Within PBEsol on rescaled r2SCAN geometries, an isolated [10-10] nanowire with a diameter of 0.44 nm, made of Al3Pt2 (P-3m1, no. 164) (periodic Al4Pt3 cell of 7 atoms, current parallel to the wire, at 300 K) (remark: not checked against measurements; partly reconstructed from the ideal cut; gapped, so only thermal carriers conduct and the value is very unsure) is found to have a ballistic conductance of 0.282 G₀, a G_ballistic/A of 0.143 ×10¹⁵ S/m², a specific ballistic conductance (G/A) divided by its bulk value of 0.295 and a fraction of bulk conductivity at the same constant scattering time of 0.134.
Ge replacing Al paired with Ge replacing Al in 2H-AlN (charge +1, spin 1/2, about Cs symmetry, nucleus: N with 3 Al at 1.87 to 1.91 Å and 1 Ge at 1.96 Å, 1.96 Å from the atom with the most spin) was studied in HSE06 (remark: this charge is never the stable one), where its ¹⁴N principal hyperfine coupling constant (smallest in magnitude) equals 56.9 MHz, its principal component of A(¹⁴N) with the second-largest magnitude equals 57.1 MHz, its largest-magnitude principal value of the ¹⁴N hyperfine tensor equals 74.9 MHz and its core contribution to A_iso(¹⁴N) equals -4.88 MHz.
Within r2SCAN+rVV10, the reaction Ga* + 3 F* + 2 HBr(g) → Ga vacancy + GaFBr2(g) + 2 HF(g) at a top Ga atom (originally bonded to 6 F) on GaF3(01-12) surface at a six-coordinate site (surface unit cell of 2.01 nm²) (remark: this method missed its lab check on which materials etch) is found to have an overall reaction energy per atom removed of 3.58 eV.
The Na interstitial paired with substitutional C in diamond cubic Si (net spin moment: 0 μB for charge +1, 1 μB for charge 0) was studied in r2SCAN (remark: a lower electronic state was found; one charge is never the lowest (negative U); the pair isn't bound at some charges; one vibration describes it poorly; from an extrapolated curve; such barriers missed their lab check, and real ones can be far lower), where its classical activation energy for electron capture at charge +1, from the CC diagram equals 0.29 eV.
Within r2SCAN+rVV10, wz-GaN alloyed with P at an anion fraction of 8.33% (single-domain configuration, supercell of Ga48P4N44, σ_ij = 0 for all components) (remark: not checked against measurements) is found to have an e33 of 0.71 C/m², an e31 of -0.36 C/m², an e15 of -0.26 C/m² and an e31,f of -0.53 C/m².
A vacancy on the Te sublattice paired with N replacing Te in ZnTe (F-43m, no. 216) (most stable configuration of each charge state) was studied in HSE06 (remark: not checked against measurements), where its relaxation volume for q = +1, E_F at the VBM equals -22.7 Å3, its relaxation volume at charge +1, Fermi level at the bottom of the conduction band equals -5.1 Å3, its minimum dE_f/dε over defect orientations for biaxial tensile strain in the (001) plane, q = +1, E_F at the VBM equals 30 meV/%, its maximum dE_f/dε over defect orientations for biaxial tensile strain in the (001) plane, q = +1, E_F at the VBM equals 79 meV/%, its dE_f/dε for uniaxial stress ∥ [110] (ε > 0 in tension, q = +1, E_F = E_VBM, min. over orientations) equals -6 meV/% and its maximum strain derivative of the defect formation energy over orientations, uniaxial tension along [110], charge state +1, Fermi level at the VBM equals 43 meV/%.
Within ωB97M-V//ωB97X-D3(BJ), the gas-phase dissociation GaMe2(iPr-amd) → GaMe2 + iPr-amd (iPr-amd: N,N'-diisopropylacetamidinato) (remark: not checked against measurements) is found to have a bond dissociation energy D_0 of 4.28 eV.
Within r2SCAN on HSE06 geometries, Ti on Zr's site next to Y on Zr's site in monoclinic ZrO2 (P21/c) (charge 0, spin 1/2, about C1 symmetry, nucleus: O with 1 Ti at 2.07 Å and 3 Zr at 2.19 to 2.48 Å, 2.66 Å from the atom with the most spin) (remark: a lower, rearranged state exists; in a test radical the isotropic part was over 25% off the all-electron value) is found to have a ¹⁷O A_iso of -5.60 MHz and an anisotropic ¹⁷O hyperfine coupling constant b (A∥ = a + 2b) of -5.11 MHz.
Substitutional Cu in diamond-cubic Ge (at the measured lattice, charge 0, spin 1/2, about Cs symmetry, nucleus: Ge with 4 Ge at 2.44 to 2.45 Å, 3.96 Å from the atom with the most spin, mean of 2 alike) was studied in DD-PBE0 on HSE06 geometries (remark: probably depends on the cell's size; sensitive to the k-mesh; the isotropic part lacks core polarization), where its a_iso(⁷³Ge) equals -2.79 MHz and its ⁷³Ge dipolar hyperfine constant T (A∥ = a_iso + 2T) equals -0.95 MHz.
the Al-terminated Al3Ti(110) surface with one Al atom at 1.1 Å depth replaced by Pd was studied in r2SCAN+rVV10 on rescaled rev-vdW-DF2 geometries (remark: the same calculation in rev-vdW-DF2 missed its lab check on pure metals), where its E_sub (Pd replacing Al, solid Pd and Al as references) equals -0.04 eV and its E_seg (vs. equivalent site 4.0 Å deep, negative when this site is preferred) equals -0.68 eV.
Within RPBE on r2SCAN geometries, the recoil ejection of H from the surface of aminated monoclinic HfO2(001), with 3.8 bridging NH2 and 3.8 bridging OH per nm² (kick along the outward normal to the H atom, which has 1 H-N bond to the surface and is outermost, 1.06 nm² cell at 0 K) (remark: not checked against measurements) is found to have an E_removal (neutral H to infinite separation, unrelaxed) of 4.96 eV.
N on O's site next to Zn on Al's site in α-Al2O3 (R-3c) (charge -1, spin 1/2, about C1 symmetry, nucleus: Al with 5 O at 1.89 to 1.95 Å and 1 N at 1.94 Å, 1.94 Å from the atom with the most spin) was studied in PBEsol on HSE06 geometries, where its aluminum-27 nuclear quadrupole coupling eQV_zz/h equals -5.70 MHz and its ∫(ρ↑ − ρ↓) dV over the atom's Voronoi cell equals -0.001 electrons.
An O atom (bonded to 2 In and 2 Zn; 3.95 Å from the defect) at an O vacancy (charge +2; the missing O was bonded to 3 In; nearest metals In at 2.1 Å, In at 2.3 Å, In at 2.4 Å, In at 3.0 Å and In at 3.2 Å) in amorphous In-Ga-Zn oxide (In:Ga:Zn = 5:1:6) was studied in LAK on r2SCAN geometries (remark: such values missed their lab check; a learned potential made the glass), where its ¹⁷O QCC (C_Q) equals 5.67 MHz.
gaseous C3F8 (name: octafluoropropane) was studied in G0W0@ωB97X-D3(BJ)//ωB97X-D3(BJ) (remark: not checked against measurements), where its binding energy of occupied level 14, counted from the highest, with levels of like energy grouped equals 27.1 eV, its binding energy of occupied level 15, counted from the highest, with levels of like energy grouped equals 39.4 eV and its binding energy of occupied level 17, counted from the highest, with levels of like energy grouped equals 41.0 eV.
The band of the skeletal bend at C bonded to O and Ru (mixed with the skeletal bend at Ru bonded to two C and three O; torsion of OH bonded to Si; the lower in wavenumber of 2 such; one mode per cell) at the reacting site after the step O-Ru(C5H5)(CO)2* + H2O → O-Ru(OH)(CO)2* + CpH (earlier: RuCpEt(CO)2 binds at O-H and loses Et as C2H6) on α-cristobalite SiO2(101) surface with 4.9 single silanol groups per nm² (1.6 nm² supercell) was studied in rev-vdW-DF2 (remark: not checked against measurements; the product may have lower forms; less sure, as it couples to atoms that were held), where its IR intensity per cell with the field normal to the surface equals 3.0 km/mol.
The reaction B-C + CH3OH → B-OCH3 + H-C of one molecule with one B-C bond in amorphous SiBCN with 8 at.% H (Si28B24N54C8H10 model) (at one 1.6 Å bond picked as typical, with the attacked B bonded to 2 N and 1 C, and the leaving C to 4 B at angles of 108°, 118° and 119° to the bond, at the transition state) was studied in r2SCAN+rVV10 (remark: the glass is a bond-switching model), where its magnitude of the imaginary frequency with all other glass atoms fixed equals 663 cm-1, its r(B_attacked–C_leaving) equals 1.86 Å, its distance of the molecule's oxygen atom from the attacked boron atom equals 1.63 Å, its internuclear distance r from the transferred H to the O of the attacking molecule equals 1.32 Å and its C···H distance (leaving atom to transferred atom) equals 1.25 Å.
An In atom (bonded to 5 O; 3.80 Å from the defect) at an O vacancy holding two H (charge 0; as two H on metals; the missing O was bonded to 2 Ga and 1 Zn; nearest metals Ga at 1.6 Å, Ga at 2.1 Å, Zn at 2.1 Å, Ga at 3.2 Å and In at 3.5 Å) in amorphous In-Ga-Zn-O (In:Ga:Zn = 10:1:1) was studied in LAK on r2SCAN geometries (remark: such values missed their lab check, which had only other elements; a learned potential made the glass; includes a lasting rearrangement of the glass), where its ¹¹⁵In C_Q equals 272 MHz.
Within PBEsol ΔSCF on r2SCAN+rVV10 geometries, a C atom (bonded to 3 H and Pt; C-Pt 2.06 Å; one of 2 alike) of intact adsorbed Pt(MeCp)Me3 on clean GaAs(110) slab (coverage = 0.74/nm2) (remark: its lab check passed, but had no case like this; partly dissociated, with a bond stretched by over 18%; a charge-transfer final state, so the main line may lie higher) is found to have an E_B(C 1s) (adsorbate-free surface E_vac = 0, calibrated to one experimental line) of 288.47 eV.
The reaction Si-CH3 + HBr → Si-Br + CH4 of one molecule with one Si-CH3 bond in organosilicate glass (SiCOH) with one methyl group to each Si (modelled as Si22C22O33H66) (at one 1.84 Å bond picked as typical, with the attacked Si bonded to O at 1.62, O at 1.63, O at 1.63 and C at 1.84 Å, and the leaving C to 3 H and 1 Si at angles of 111°, 111° and 111° to the bond) was studied in r2SCAN on r2SCAN+rVV10 geometries (remark: barely checked against measurements; the glass is a bond-switching model; probably about 0.2 eV too low, to judge by coupled cluster on molecules), where its E_TS (vs. free gas + empty glass) equals 1.80 eV and its ΔE‡ relative to the molecule's lowest minimum beside the bond equals 1.62 eV.
Within PBE0-D3(BJ)/SMD//B3LYP-D4, the breaking of the Si-O bond in a cluster model of SiGe, SiH(GeH3)2-OH, on reaction with H3PO4 in the aqueous phase (adduct-free direct pathway, 1 M etchant, 3 added explicit waters) (remark: this method missed its lab check) is found to have a G_rel of the reactant complex (RC) at 25 °C, with the infinitely separated reactants set to zero of 11.5 kJ/mol, a relative free energy of the transition state with respect to the separated reactants, one Si-O bond forms, another Si-O bond breaks and H transfers, 25 °C of 57.0 kJ/mol and a Gibbs free energy change from the separated reactants to the product complex at 25 °C of -1.8 kJ/mol.
GeH4 + NH2 → GeH3 + NH3 (abstraction, gas phase) was studied in transition-state theory with Eckart tunneling on ωB97M-V//ωB97X-D3(BJ), where its log₁₀ of the second-order rate constant (cm³ molecule⁻¹ s⁻¹) in the infinite-pressure limit at 100 °C equals -13.0, its log₁₀ of the second-order rate constant (cm³ molecule⁻¹ s⁻¹) in the infinite-pressure limit at 200 °C equals -12.6, its log₁₀ of the second-order rate constant (cm³ molecule⁻¹ s⁻¹) in the infinite-pressure limit at 300 °C equals -12.3 and its log₁₀ of the second-order rate constant (cm³ molecule⁻¹ s⁻¹) in the infinite-pressure limit at 400 °C equals -12.0.
Within transition-state theory on PBEsol with r2SCAN+rVV10's prefactor, an adsorbed Mn monomer at a type-B step (triangular microfacet) on Ag(111) (remark: the same calculation in r2SCAN+rVV10 missed its lab check on barriers; the prefactor is assumed, and may be tenfold off) is found to have a step-edge exchange rate per path for adatom descent at 25 °C of 4.2e+10 s⁻¹.
the reaction Cu(Me-amd)* → Cu* + Me-amd* on Al/Cu-terminated θ-CuAl2(101) (Me-amd: N,N'-dimethylacetamidinate) was studied in r2SCAN+rVV10//rev-vdW-DF2 (remark: the same calculation in rev-vdW-DF2 missed its lab check), where its activation barrier relative to the adsorbed reactant equals 0.53 eV and its apparent activation barrier, referenced to the gas-phase reactant equals -4.94 eV.
Within ωB97M-V/SMD//B3LYP-D4, the aqueous oxidation of the Si-H bond of SiH2(GeH3)-H (a cluster model of SiGe) by H2SO5 (3 further explicit waters, etchant at 1 mol/L, its parts already together, one-step oxidation) (remark: this method missed its lab check; probably too high, as this functional overestimates saddles with a long O-O bond) is found to have a Gibbs energy of activation Δ‡G from separate reactants (T = 25 °C, making Si–O and H–O, breaking Si–H and O–O, transferring 2 H) of 145.8 kJ/mol.
Within r2SCAN+rVV10, the reaction Mg* + F* + Hacnac(g) → Mg(acnac)* + HF(g) (acnac = 4-iminopent-2-en-2-olate) at a top Mg atom (originally bonded to 5 F) on MgF2(110) (1.58 nm² cell) (remark: not checked against measurements) is found to have a reaction energy of the ligand's uptake of -0.13 eV.
the reaction of OH⁻ with Si(CH2CH2CF3)(OH)2-OSiH3 in water that breaks the Si-O bond (cluster model of a low-k film or silane monolayer) (3 extra explicit H2O, [etchant] = 1 M, associative pathway) was studied in r2SCAN-D4/SMD//B3LYP-D4 (remark: this method missed its lab check), where its G_rel of the reactant complex (RC) at 25 °C, with the infinitely separated reactants set to zero equals -12.1 kJ/mol, its ΔG of TS1 for Si-O bond formation at 25 °C with respect to the separate reactants equals 42.3 kJ/mol, its relative Gibbs energy of the intermediate adduct (25 °C, separated reactants taken as zero) equals 22.0 kJ/mol, its free energy of the second transition state (Si–O bond breaking) relative to the isolated reactants at 25 °C equals 37.7 kJ/mol and its Gibbs free energy change from the separated reactants to the product complex at 25 °C equals -20.1 kJ/mol.
a free-standing (100) film of 6 cation layers cut from β (C2/m) Ga2O3 (indexed on a 12.2 × 3.0 × 5.8 Å cell, 2×1 cell, bare, doped with 1 Al for Ga per 35 Å² cell, dopants in the middle layers) was studied in LDA on r2SCAN+rVV10 geometries (remark: not checked against measurements), where its solution energy (taking up corundum and giving off β-Ga2O3) equals 0.116 eV per Al and its unsigned change in vacuum-level step relative to the undoped film equals 0.10 eV.
Within HSE06, Ni replacing Y in C-type Y2O3 (charge -2, spin 1/2, on the Y site with 6 O at a mean 2.28 Å, about C1 symmetry, nucleus: Y with 6 O at 2.22 to 2.33 Å, 3.24 Å from the atom with the most spin) (remark: hardly checked against measurements for such a metal; the isotropic part lacks core polarization) is found to have a ⁸⁹Y isotropic hyperfine coupling constant of 3.33 MHz and an anisotropic ⁸⁹Y hyperfine parameter b (A∥ = a + 2b) of 0.17 MHz.
Within transition-state theory on rev-vdW-DF2 on r2SCAN+rVV10 geometries, one H2O molecule on free-standing graphene with a four-atom hole (one C and its three neighbours) (remark: not checked against measurements; assumes that the spin changes freely; rough, by a factor of ten or more; no tunnelling) is found to have a decadic logarithm of the sheet penetration rate (s⁻¹ per opening, from free gas at 1 bar, 25 °C) of -48.8 and a decadic logarithm of the sheet penetration rate (s⁻¹ per opening, from free gas at 1 bar, 400 °C) of -19.0.
Within rev-vdW-DF2, Ru(acac)2(CO)2 adsorbed on Al-terminated RuAl(100) precovered with 1.9 CH3CH(CH2)CH3 per nm² (1.61 nm² cell, acac: acetylacetonate) is found to have a net Bader charge of the adsorbate of -3.48 e, a work function change upon adsorption, ΔΦ of 0.21 eV and a highest unscaled harmonic adsorbate frequency ω_max of 3071 cm-1.
the gas-phase ion-pair formation e⁻ + SbH2(NiPr2) → SbH2⁻ + NiPr2⁺ (rearranged) + e⁻ was studied in B2GP-PLYP-D3(BJ)//ωB97X-D3(BJ) (remark: not checked against measurements), where its thermochemical onset at 0 K equals 5.34 eV.
Br-doped ZnSe (F-43m, 6.25% of Se sites substituted, 1.4×10²¹ cm⁻³) (periodic charge-neutral doping, pristine r2SCAN lattice constants, SOC not included) was studied in r2SCAN (remark: the same calculation in HSE06 missed its lab check), where its Burstein–Moss shift ΔE_BM (undoped host, rigid bands, same electron concentration) equals 1.477 eV, its electron optical mass (pristine host, rigid-band model, same carrier concentration) equals 0.409 m0 and its unscreened Drude plasma frequency of the pure host with equivalent rigid-band electron doping equals 2.15 eV.